Calculated properties

* gaseous SeO(OH)2, name: dihydroxooxoselenium: ωB97X-D3(BJ) shortest Se-O distance (center to ligand) 1.605 Å, longest Se-O distance (center to ligand) 1.763 Å, smallest O-Se-O angle 99 degrees, largest O-Se-O angle 103 degrees